Simulation summary

[ωB97X-D3(BJ)] gaseous Sb(vinyl)2, name: divinylantimony: centre-to-ligand Sb–C distance = 2.105 Å, angle C-Sb-C = 95 °